1. Ga2 Sr5 (No. 15): r²SCAN net magnetization 0.001 T, Fermi-level spin polarization -94 %
2. Ag2 Pd5 Sb1 (No. 139): r²SCAN Drude plasma energy ħΩ_p 4.49 eV, rms Fermi velocity ⟨v_F²⟩^(1/2) 5.40 ×10⁵ m/s, resistivity–mean free path product (ρλ) 14.2 ×10⁻¹⁶ Ω m², smallest principal plasma frequency 4.20 eV, largest intraband plasma frequency 5.01 eV, ρλ along the most favorable axis 12.1 ×10⁻¹⁶ Ω m²